First-principles data

[HSE06 on r2SCAN geometries] amorphous indium gallium zinc oxide with an atomic ratio of In:Ga:Zn = 3:2:1, In atom (bonded to 6 O; 3.71 Å from the defect) at interstitial H (charge -1; as H on metal; nearest metals In at 1.8 Å, In at 1.9 Å, Ga at 2.9 Å, Ga at 3.0 Å and Ga at 3.1 Å) (remark: such values missed their lab check, which had only other elements; a learned potential made the glass; usually not the lowest form at this charge; includes a lasting rearrangement of the glass): ¹¹⁵In nuclear quadrupole coupling constant (C_Q) = -245 MHz
[r2SCAN meta-GGA] amorphous In-Ga oxide (In:Ga = 2:1), In atom (bonded to 6 O; 2.75 Å from the defect) at interstitial H (charge +1; as a hydroxyl; nearest metals In at 2.3 Å, In at 2.6 Å, In at 2.7 Å, In at 2.7 Å and Ga at 3.0 Å) (remark: such values missed their lab check, which had only other elements; a learned potential made the glass): ¹¹⁵In nuclear quadrupole coupling constant (C_Q) = 188 MHz, quadrupole asymmetry parameter η = 0.67
[r2SCAN meta-GGA] amorphous In-Ga-Zn oxide (In:Ga:Zn = 3:1:1), In atom (bonded to 6 O; 3.57 Å from the defect) at an O vacancy (charge +2; the missing O was bonded to 2 In and 1 Ga; nearest metals Ga at 1.7 Å, In at 2.1 Å, In at 2.3 Å, In at 3.2 Å and Ga at 3.3 Å) (remark: such values missed their lab check, which had only other elements; a learned potential made the glass; the sign means little, as η is near 1): ¹¹⁵In nuclear quadrupole coupling constant (C_Q) = 213 MHz, quadrupole asymmetry parameter η = 0.91
[r2SCAN meta-GGA] amorphous In-Ga-Zn oxide (In:Ga:Zn = 10:1:1), In atom (neighbours O at 1.99, 2.05, 2.06 and 2.07 Å; nearest metal Zn at 3.15 Å; 2.17 Å from the defect) at an O vacancy (charge +2; the missing O was bonded to 4 In; nearest metals In at 2.0 Å, In at 2.2 Å, In at 2.3 Å, In at 2.3 Å and Ga at 3.4 Å) (remark: such values missed their lab check, which had only other elements; a learned potential made the glass): ¹¹⁵In nuclear quadrupole coupling constant (C_Q) = -284 MHz, quadrupole asymmetry parameter η = 0.65